- Fe₂MoB₄, thin (001)-oriented layer, about 12 Å thick: GGA-PBEsol magnetization M 0.31 Bohr magnetons per atom